Computed values

Compound	System	Method	Remark	Core-level Ga 2p3/2 binding energy (from the vacuum level of the adsorbate-free surface, calibrated to one measured line) [eV]
bare GaN(10-10)	surface Ga atom (bonded to 3 N, and to As of the adsorbate; 0.1 Å below the adsorbate-free surface's top heavy atom) beside intact adsorbed AsH3, coverage 1.01 per nm²	r2SCAN ΔSCF on r2SCAN+rVV10 geometries	its lab check passed, but had no case like this; its calibration, in a metal, may not carry over	1121.98